First-principles data

Boltzmann equation in r²SCAN predicts that Bi1 Nb1 O4 in Pnna, no. 52 has a relative coherence contribution to the lattice thermal conductivity at 300 K (BTE, r2SCAN) of 20.04 %, a ratio of maximum to minimum directional lattice thermal conductivity at 300 K from the Boltzmann transport equation with the r2SCAN functional of 1.46, a lattice thermal conductivity along the least conductive direction at 300 K (BTE, r2SCAN) of 2.11 W/(m·K), a mean relative phonon linewidth at 300 K (BTE, r2SCAN) of 3.19 % and an average lattice thermal conductivity at 300 K (r2SCAN) of 2.6 W/(m·K).
Eliashberg theory (on r²SCAN's linear response, with PBEsol's spin-orbit correction) gives HfSiAs in P4/nmm a Sommerfeld coefficient γ (r2SCAN, SOC-corrected where applicable) of 3.05 mJ/(mol K²), an anisotropic Migdal–Eliashberg critical temperature Tc (r²SCAN, SOC-corrected where applicable) of 1.0 K, an electron-phonon coupling constant λ of 0.46, a superconducting critical temperature Tc from the isotropic Eliashberg equations of 0.8 K, an intrinsic London penetration depth from r²SCAN, with any correction for spin-orbit coupling of 47 nm and a r2SCAN superconducting coherence length in the clean limit, including any spin-orbit correction of 867 nm.
r²SCAN, at 300 K with vibrations predicts that D022 NbAl3 has a mean atomic volume at T = 300 K (r²SCAN, lattice vibrations included) of 15.92 Å3/atom.
r2SCAN meta-GGA gives B1 Ba1 Ru1 in P4/nmm, no. 129 a bulk elastic modulus of 34 GPa.
r²SCAN+rVV10 predicts that Bi1 In2 Te1 in R-3m, no. 166 has a second-highest principal plasma energy divided by the highest of 0.98, a fraction of incident solar radiation absorbed by a flat surface of 36 %, a daylight transmittance at a film thickness of 10 nm of 14 %, a plasmonic figure of merit −ε′/ε″ at 1064 nm of 0.42, a reflectivity at 1064 nm of 56 % and an absolute reflectance anisotropy between polarizations at 1064 nm of 16 points.
r2SCAN meta-GGA predicts that the (0001) surface of D019 WIr3 in P63/mmc has a surface formation energy of 2.8 J/m².
r2SCAN meta-GGA predicts that antiperovskite Y3TlC has a shear modulus of 71 GPa and a Young's modulus E of 165 GPa.
PET-MAD corrected by r²SCAN+rVV10, by classical dynamics at 300 K gives Ba2 Bi1 Sb2 in Immm, no. 71 (temperature: 700) a linear CTE at 300 K (MD, DFT-corrected potential) of 17.17 ppm/K.
AMSET (on HSE06's bands) predicts that Ag5 Cl5 Hg4 P8 in C2/m, no. 12 has an electron drift mobility in the photodiode of 25.8 cm2/V·s and a hole mobility in the photodiode of 5.9 cm2/V·s.
r2SCAN meta-GGA predicts that Al3 Os2 in I4/mmm, no. 139 has a formation energy from the elements of -0.6 eV per atom.
r2SCAN meta-GGA predicts that the B1 Sb3 Ti5 (10-10) surface in P63/mcm, no. 193 has an E_vac − EF of 4.3 eV.
r2SCAN meta-GGA predicts that the Ge2 Hf1 (10-11) surface in P6222, no. 180 has a surface formation energy of 1.2 J/m².
r2SCAN meta-GGA predicts that Li8Mg in R-3 has a shear modulus of 6 GPa and a Young's modulus E of 15 GPa.
r²SCAN+rVV10 predicts that the (010) surface of BiVO4 in Pbcn has an ionisation energy of 7.7 eV.
r²SCAN+rVV10 predicts that the wurtzite-stannite Ag2HgSnS4 (010) surface has a surface formation energy of 0.3 J/m².
r2SCAN meta-GGA gives Al1 C1 Hf1 Ta1 in P-6m2, no. 187 a shear modulus of 125 GPa and a Young's modulus E of 304 GPa.
Boltzmann equation in r²SCAN, with Sr's mass set to 24.3 gives Be1 O4 Sr1 Zn2 in I-42m, no. 121 (temperature: 300, grain: 20, mass of: Sr, mass: 24.3) a share of κ_lat due to interband phonon tunnelling at 300 K (r2SCAN, Boltzmann equation, mass substitution on one element) of 5.33 %, a four-phonon contribution to the total scattering rate of heat-carrying phonons at 300 K with one element's mass modified (BTE, r2SCAN) of 5.4 %, a mean free path above which phonons carry half of the heat at 300 K (Boltzmann transport equation, r²SCAN, altered mass for one element) of 35.7 nm, an a-axis lattice thermal conductivity κ_lat at 300 K with mass substitution on one element (r2SCAN, phonon BTE) of 8.93 W/(m·K), a r2SCAN lattice thermal conductivity κ_lat in the b direction at 300 K from the Boltzmann transport equation with one element's mass altered of 8.93 W/(m·K) and a phonon thermal conductivity in the c direction at 300 K from the BTE with r2SCAN force constants and one element assigned a different mass of 5.88 W/(m·K).
r2SCAN meta-GGA gives the Ag1 Mg1 Sb1 (100) surface in F-43m, no. 216 a surface formation energy of 0.7 J/m².
r²SCAN, from the optical spectrum predicts that ScAg2In4 in P4/mmm has a free-carrier plasma frequency ωp of 5.13 eV.
r2SCAN meta-GGA predicts that SrPd5Ge2 in Immm has a bulk elastic modulus of 112 GPa.
derived from AMSET without the carriers' screening of phonons (r²SCAN's bands fitted to HSE06's, with spin-orbit coupling), and from the phonons' Boltzmann equation (r²SCAN) gives LiSbTeO6 in R3 (temperature: 300) a maximum n-type thermoelectric figure of merit at 600 K (κL scaled from 300 K) of 0.013.
r2SCAN meta-GGA gives Mg2 N3 Ta1 in Cmc21, no. 36 a lowest eigenvalue of the piezoelectric strain tensor d_3jk (field along polar axis 3) of -11.1 pC/N, a maximum thickness-shear mode (TSM) coupling k² of 21.8 %, a maximum e31,f of 1.74 C/m2 and a largest ratio of the squared effective piezoelectric coefficient e31,f to the absolute permittivity of 27.5 GPa.
Boltzmann equation in r²SCAN+rVV10 gives Bi1 Rh1 Te1 in P213, no. 198 a ratio of maximum to minimum directional lattice thermal conductivity at 300 K from the Boltzmann transport equation with the r2SCAN functional of 1.00, a lattice thermal conductivity along the least conductive direction at 300 K (BTE, r2SCAN) of 10.92 W/(m·K), a r2SCAN+vdW average phonon linewidth-to-frequency ratio at 300 K of 0.4 % and a r2SCAN BTE lattice thermal conductivity at 300 K, averaged over x, y and z of 10.92 W/(m·K).
r²SCAN's bands fitted to HSE06's (with spin-orbit coupling) gives B1 Ca3 N3 in P4/mmm, no. 123 an E_CBM − E_VBM of the bands used (HSE06+SOC) of 1.41 eV.